TaS₂ [P3̄m1, trigonal], on the lattice of TaSe2 by vdW-DF-cx → density of electronic states g(E) within roughly 0.2 eV on either side of the Fermi level 0.589 states/eV per atom, ⟨v_F⟩ 4.702 10⁵ m/s